Simulation summary

PBE run on Pb2HfZrO6 [P4/mmm] (remark: doubtful) finished: directionally averaged hole effective mass (harmonic mean) = 1.764 m_0
PBEsol run on ordered Ga0.5Al0.5P [No. 115] finished: lowest zone-center optical phonon frequency (negative if imaginary) = 116.5 cm⁻¹, relative permittivity εr (electronic contribution, averaged over directions) = 9.466, direction-averaged n(0) = 3.077
HSE06 run on TiVO4 [No. 14] finished: highest spin magnetic moment among all atomic sites = 0.811 μB
PET-MAD-S 1.6 (machine-learned potential) run on Zn3S2Se [No. 156], +1.2% (11-20) biaxial strain finished: mean atomic volume = 20.9 Å³/atom